Calculated properties

Q: What does PBEsol on HSE06 geometries give for an N dangling bond (backed by two Si and one Ga) (charge 0; spin moment 1 μB; 1.3 Å into the amorphous Si3N4 from the interface at the Ga face (0001) of GaN; nearest its centre are N at 0.0 Å, Si at 1.7 Å and Si at 1.8 Å) in a stack of Si3N4 on polar-face GaN (remark: atoms' shifts narrowly missed their lab check; one small model of the interface; the carrier is trapped on other atoms nearby)?
A: The change in initial-state N 1s binding energy caused by the defect at one atom 0.0 Å from its centre is -1.36 eV, the change in initial-state Si 2p binding energy caused by the defect at one atom 1.7 Å from its centre is -0.53 eV, the change in initial-state Si 2p binding energy caused by the defect at one atom 1.8 Å from its centre is -0.83 eV, the change in initial-state Ga 2p binding energy caused by the defect at one atom 2.0 Å from its centre is -0.48 eV, the change in initial-state N 1s binding energy caused by the defect at one atom 2.6 Å from its centre is 0.31 eV and the change in initial-state N 1s binding energy caused by the defect at one atom 2.8 Å from its centre is 0.28 eV.